Formula; Case; Method; Remark; Result
reaction of HCl with the titanium silicate model compound Ti(OSiH₃)₂(OH)-OSiH₃ to break the Ti–O bond under aqueous conditions; with 3 extra waters treated explicitly, 1 mol L⁻¹ preassembled etchant, metal first coordinates the incoming group; ωB97M-V/C-PCM//B3LYP-D4; "this method missed its lab check; includes the metal's uptake of water; the metal may hold too few waters; forms with a further bridge, which can be much lower, were left out"; "Gibbs energy of the reactant complex relative to the separated reactants (25 °C) -29.7 kJ/mol; Gibbs energy of the first transition state relative to the separated reactants (Ti-Cl forms, 25 °C) 18.9 kJ/mol; Gibbs energy of the intermediate relative to the separated reactants (with the bond whole and a new group other than water on the metal, 25 °C) -1.4 kJ/mol; Gibbs energy of the second transition state relative to the separated reactants (Ti-O breaks, 25 °C) 28.2 kJ/mol; Gibbs energy of the product complex relative to the separated reactants (25 °C) 0.3 kJ/mol"
reaction of Si(NH₂)₂(OH)-NH₂ (cluster model of silicon nitride) with HO₂⁻ in water that cleaves the Si-N bond of the cluster while leaving the O-O bond of HO₂⁻ intact; 3 added explicit waters, c(etchant) = 1 mol/L, along the associative path; ωB97M-V/C-PCM//B3LYP-D4; this method missed its lab check; "Gibbs energy of the reactant complex relative to the separated reactants (25 °C) 4.2 kJ/mol; Gibbs energy of the first transition state relative to the separated reactants (Si-O forms, 25 °C) 40.6 kJ/mol; Gibbs energy of the first intermediate relative to the separated reactants (adduct, 25 °C) 23.7 kJ/mol; Gibbs energy of the second transition state relative to the separated reactants (H transfer, 25 °C) 35.8 kJ/mol; Gibbs energy of the second intermediate relative to the separated reactants (adduct, 25 °C) 17.6 kJ/mol; Gibbs energy of the third transition state relative to the separated reactants (H transfer, 25 °C) 22.1 kJ/mol"
the aqueous cleavage of the Si-Si bond of SiH2(SiH3)-SiH3 (a cluster model of silicon) by OH⁻; 1 further explicit water, etchant at 1 mol/L, associative path; ωB97M-V/SMD//B3LYP-D4; "this method missed its lab check; with so few waters the separated reactants lie too high, so the etchant seems too reactive"; "Gibbs energy of the reactant complex relative to the separated reactants (25 °C) 25.9 kJ/mol; Gibbs energy of the first intermediate relative to the separated reactants (adduct, 25 °C) 5.2 kJ/mol; Gibbs energy of the second transition state relative to the separated reactants (Si-Si breaks, 25 °C) 10.8 kJ/mol; Gibbs energy of the second intermediate relative to the separated reactants (with the bond broken and a new group on the center, 25 °C) 4.0 kJ/mol; Gibbs energy of the third transition state relative to the separated reactants (H transfer, 25 °C) 5.3 kJ/mol; Gibbs energy of the product complex relative to the separated reactants (25 °C) -80.8 kJ/mol"
the aqueous cleavage of the Zr-O bond of ZrF3-OSi(OH)3 (a cluster model of a silicate of Zr) by OH⁻; 3 further explicit waters, etchant at 1 mol/L, hydrolysis; r2SCAN-D4/SMD//B3LYP-D4; "this method missed its lab check; includes the metal's uptake of water; the metal may hold too few waters; forms with a further bridge, which can be much lower, were left out"; "Gibbs energy of the reactant complex relative to the separated reactants (25 °C) -126.2 kJ/mol; Gibbs energy of the transition state relative to the separated reactants (Zr-O breaks, 25 °C) -84.7 kJ/mol; Gibbs energy of the product complex relative to the separated reactants (25 °C) -106.7 kJ/mol"
oxidation of the Si–Ge bond in SiH(GeH₃)₂-GeH₃ (a cluster model of SiGe) by aqueous H₂O₂ in the presence of HF; nonconcerted oxidation, 3 additional explicit H₂O, 1 M preformed etchant complex; PBE0-D3(BJ)/SMD//B3LYP-D4; this method missed its lab check; "Gibbs energy of the reactant complex relative to the separated reactants (25 °C) 20.5 kJ/mol; Gibbs energy of the first transition state relative to the separated reactants (Si-O forms and 2 H transfers, 25 °C) 121.5 kJ/mol; Gibbs energy of the intermediate relative to the separated reactants (adduct, 25 °C) 121.1 kJ/mol; Gibbs energy of the second transition state relative to the separated reactants (Ge-O forms, Si-Ge breaks, O-O breaks and 2 H transfers, 25 °C) 122.1 kJ/mol; Gibbs energy of the product complex relative to the separated reactants (25 °C) -379.2 kJ/mol"
wet-etch step in which aqueous F⁻ breaks the In-O bond of the In₂O₃ cluster model InF₂(H₂O)-OIn(OH)₂(H₂O); 3 additional explicit water molecules, 1 M etchant, pathway in which the metal first binds the incoming group; ωB97M-V/C-PCM//B3LYP-D4; "this method missed its lab check; includes the metal's uptake of water; the metal may hold too few waters; forms with a further bridge, which can be much lower, were left out"; "Gibbs energy of the reactant complex relative to the separated reactants (25 °C) -104.5 kJ/mol; Gibbs energy of the product complex relative to the separated reactants (25 °C) -87.3 kJ/mol"
aqueous-phase Ge–F scission of Ge(OH)₃-F by HF; 3 added explicit waters, c(etchant) = 1 mol/L, along the associative path; LC-ωPBE-D3(BJ)/SMD//B3LYP-D4; this method missed its lab check; "Gibbs energy of the reactant complex relative to the separated reactants (25 °C) 18.8 kJ/mol; Gibbs energy of the first transition state relative to the separated reactants (Ge-F forms and H transfer, 25 °C) 29.2 kJ/mol; Gibbs energy of the intermediate relative to the separated reactants (adduct, 25 °C) 6.3 kJ/mol; Gibbs energy of the second transition state relative to the separated reactants (Ge-F breaks and H transfer, 25 °C) 29.5 kJ/mol; Gibbs energy of the product complex relative to the separated reactants (25 °C) 18.9 kJ/mol"
the aqueous oxidation of the Si-H bond of SiH2(NH2)-H (a cluster model of hydrogen-rich nitride or polysilazane) by H2O2; 3 further explicit waters, etchant at 1 mol/L, multistep oxidation; PBE0-D3(BJ)/SMD//B3LYP-D4; this method missed its lab check; "Gibbs energy of the reactant complex relative to the separated reactants (25 °C) 11.3 kJ/mol; Gibbs energy of the intermediate relative to the separated reactants (adduct, 25 °C) -23.6 kJ/mol; Gibbs energy of the second transition state relative to the separated reactants (H-O forms, Si-H breaks and O-O breaks, 25 °C) 53.8 kJ/mol; Gibbs energy of the product complex relative to the separated reactants (25 °C) -443.8 kJ/mol"